CdSbP [C2], at 600 K by r2SCAN+rVV10 -> phonon thermal conductivity along the a axis 1.6 W/(m K), b-axis lattice thermal conductivity 1.0 W/(m K), κL along c 1.2 W/(m K)
Sr₂MgP₂ [Cmc2₁] by r2SCAN+rVV10 -> avg. on-site spring constant k of Sr 80 N/m, avg. on-site spring constant k of Mg 93 N/m, avg. on-site spring constant k of P 99 N/m